1. Nb2Ir2InSb(110) surface (space group I-42d, no. 122), outermost layer Nb2Ir2InSb, subsurface Nb2Ir2InSb, from the bulk band edges: r2SCAN meta-GGA conduction band minimum below the vacuum level 3.90 eV
2. cesium tetradecahydrononaborate(100) surface (space group P-1, no. 2), outermost layer H (out of BH), subsurface 2 H (out of B2H5), half a layer of H, half a layer of H, B2H3 (out of B2H5), B, B (out of BH) and BH, from the bulk band edges: r2SCAN meta-GGA conduction band minimum below the vacuum level 2.03 eV
3. La3AlTiS7(10-11) surface (space group P63, no. 173), outermost layer half a layer of S, subsurface La, from the bulk band edges: r2SCAN meta-GGA conduction band minimum below the vacuum level 3.40 eV
4. In2SnTe(101) surface (space group I-42d, no. 122), outermost layer half a layer of In, subsurface Te, from the bulk band edges: r2SCAN+rVV10 conduction band minimum below the vacuum level 4.70 eV
5. RbBa4Sb3O(100) surface (space group I4/mcm, no. 140), outermost layer 2 Ba, subsurface Sb, from the bulk band edges: r2SCAN+rVV10 conduction band minimum below the vacuum level 1.28 eV
6. Sr2Zr7O16 (space group R-3), (01-12) surface, ending in half a plane of ZrO2 over O, from the bulk band edges: HSE06 hybrid DFT conduction band minimum below the vacuum level 1.51 eV
7. ZrO2 (space group Pca21), (110) surface, ending in 2 O over O, from the bulk band edges: HSE06 hybrid DFT conduction band minimum below the vacuum level 1.39 eV; vs observed: ZrO2 (phase not stated): electron affinity = 2.5 eV
8. Cs3NaPt2(CN)8·3H2O(11-1) surface (space group C2/c, no. 15), outermost layer N, subsurface N and C, from the bulk band edges: r2SCAN+rVV10 conduction band minimum below the vacuum level 3.43 eV
9. Rb2S5 (space group P212121), (011) surface, ending in Rb (out of Rb2S2) over half a plane of S, RbS2 (out of Rb2S2) and S, from the bulk band edges: r2SCAN+rVV10 conduction band minimum below the vacuum level 1.69 eV
10. BeAl2SiN4(110) surface (space group I-42m, no. 121), outermost layer Al2N2, subsurface BeSiN2, from the bulk band edges: HSE06 hybrid DFT conduction band minimum below the vacuum level 1.84 eV
11. thenardite-type cadmium orthosilicate(010) surface, outermost layer 2 O, subsurface Cd, from the bulk band edges: HSE06 hybrid DFT conduction band minimum below the vacuum level 5.16 eV
12. skutterudite CeRu4P12(211) surface, outermost layer half a layer of P, subsurface P and CeRu2, from the bulk band edges: r2SCAN meta-GGA conduction band minimum below the vacuum level 4.01 eV
13. BiRuSbO6(0001) surface (space group P-31c, no. 163), outermost layer half a layer of Bi, subsurface 3 O, from the bulk band edges: r2SCAN meta-GGA conduction band minimum below the vacuum level 3.74 eV
14. Cs2HfF6 (space group P-3m1), (10-10) surface, ending in Cs over F, from the bulk band edges: r2SCAN meta-GGA conduction band minimum below the vacuum level -0.53 eV
15. Cd2OS(30-1) surface (space group Cm, no. 8), outermost layer 2 Cd, subsurface CdO2S2, from the bulk band edges: HSE06 hybrid DFT conduction band minimum below the vacuum level 5.04 eV
16. argyrodite Ag7PS6(111) surface, outermost layer 3 S, subsurface 6 Ag, 3 Ag, 3 Ag (out of Ag3S) and 4 S, from the bulk band edges: HSE06 hybrid DFT conduction band minimum below the vacuum level 3.98 eV
17. LiInNb3Cl9(001) surface (space group P-1, no. 2), outermost layer Cl, subsurface In and Cl, from the bulk band edges: r2SCAN meta-GGA conduction band minimum below the vacuum level 3.86 eV
18. antifluorite potassium telluride(110) surface, outermost layer K2Te, subsurface K2Te, from the bulk band edges: HSE06 hybrid DFT conduction band minimum below the vacuum level 1.73 eV
19. NaPrTe2(210) surface (space group Fd-3m, no. 227), outermost layer NaPrTe2, subsurface NaPrTe2, from the bulk band edges: HSE06 hybrid DFT (remark: 4f levels left out) conduction band minimum below the vacuum level 3.57 eV
20. nickel metasilicate(110) surface (space group C2/c, no. 15), outermost layer O, subsurface Ni and O, from the bulk band edges: HSE06 hybrid DFT conduction band minimum below the vacuum level 3.48 eV
21. α-zinc pyrovanadate(111) surface, outermost layer O, subsurface O, O and ZnV2O, from the bulk band edges: HSE06 hybrid DFT conduction band minimum below the vacuum level 5.16 eV
22. Ag2Al2Te3Se(20-1) surface (space group C2, no. 5), outermost layer Ag, subsurface Se, from the bulk band edges: r2SCAN+rVV10 conduction band minimum below the vacuum level 3.82 eV
23. Sr5Bi2O2 (space group P4/mmm), (001) surface, ending in half a plane of Bi over 2 Sr, from the bulk band edges: r2SCAN+rVV10 conduction band minimum below the vacuum level 4.45 eV
24. Ag2Cu2TeO6(001) surface (space group C2/m, no. 12), outermost layer half a layer of Ag, subsurface 2 O, from the bulk band edges: r2SCAN meta-GGA conduction band minimum below the vacuum level 2.96 eV
25. SrGe2 (space group Pnma), (001) surface, ending in Sr over 2 Ge, from the bulk band edges: r2SCAN meta-GGA conduction band minimum below the vacuum level 2.45 eV
26. MgCd2ZnSe4(110) surface (space group I-4, no. 82), outermost layer CdZnSe2, subsurface Se, from the bulk band edges: r2SCAN+rVV10 conduction band minimum below the vacuum level 4.53 eV
27. BiTe2Br4(010) surface (space group P-1, no. 2), outermost layer Te, subsurface Br, from the bulk band edges: r2SCAN+rVV10 conduction band minimum below the vacuum level 5.20 eV
28. Ba3Mn2PtO9 (space group R-3m), (01-12) surface, ending in half a plane of O over Ba, from the bulk band edges: HSE06 hybrid DFT conduction band minimum below the vacuum level 2.39 eV
29. RbHoSe2(10-11) surface (space group R-3m, no. 166), outermost layer half a layer of Rb, subsurface Se, from the bulk band edges: HSE06 hybrid DFT (remark: 4f levels left out) conduction band minimum below the vacuum level 1.92 eV
30. tetragonal barium peroxide(110) surface (space group I4/mmm, no. 139), outermost layer BaO2, subsurface BaO2, from the bulk band edges: HSE06 hybrid DFT conduction band minimum below the vacuum level 0.51 eV
31. vlodavetsite (Ca2Al(SO4)2ClF2·4H2O), (101) face, outermost layer half a layer of Cl, subsurface H, from the bulk band edges: HSE06 hybrid DFT conduction band minimum below the vacuum level 1.17 eV
32. YAgSe2(001) surface (space group P212121, no. 19), outermost layer Se, subsurface YAg, Se and Se, from the bulk band edges: HSE06 hybrid DFT conduction band minimum below the vacuum level 4.21 eV